DFT results

| compound | system | functional | remark | log10 of the forward rate constant in s⁻¹ (200 °C) | log10 of the forward rate constant in s⁻¹ (300 °C) | log10 of the forward rate constant in s⁻¹ (400 °C) | log10 of the reaction probability per collision from the gas (300 °C, if the layer doesn't block it) |
|---|---|---|---|---|---|---|---|
| reaction Rh(CH2CHCHCH2)(Cp)* → Rh(Cp)* + CH2CHCHCH2* on Rh(211) precovered with 7.9 O per nm² | in-plane cell area 1.78 nm² | harmonic transition-state theory on optB88-vdW//rev-vdW-DF2 | the same calculation in rev-vdW-DF2 missed its lab check on clean surfaces' barriers; the surface itself rearranges; the layer rearranges into a higher form than its reference, and a lower one may exist; only an estimate, as no saddle converged; may be too fast, as any rise to the separated fragments isn't counted | 8.7 | 9.5 | 10.1 | 0.0 |